Compound & Case & Theory & Remark & Surface-normal component of the infrared intensity per cell [km/mol] \\
\hline
α-cristobalite SiO2(101) with 4.9 single silanols per nm² & band of the bend of OH bonded to Si and Y (one mode per cell) at the reacting site before the step Y-O-H* + HfCl4 → Y-O-HfCl3* + HCl (earlier: YCp3 binds at O-H and loses Cp as CpH, then H2O replaces the grafted group's Cp with OH, releasing CpH (twice)), 1.6 nm² cell & GGA-PBEsol & not checked against measurements; one OH had gained or lost an atom beforehand, which the equation doesn't show & 51 \\